Simulation summary

Crystal & System & Functional & Remark & Shortest B-H bond distance [Å] & Maximum B–H bond length [Å] & B(adsorbate)-Cu(surface) bond distance [Å] & Height z (z = 0 at the top heavy atom of the adsorbate-free surface) [Å] \\
\hline
clean Cu2O(111) & B atom (in B2H6; bonded to 4 H, and to Cu of the surface) of reacted B2H6 (rearranged), coverage 0.81 per nm² & r2SCAN+rVV10 & another termination may be more stable; the surface is metastable, as it has a lower form; includes a rearrangement of the slab; other products may be lower & 1.19 & 1.28 & 2.10 & 1.5 \\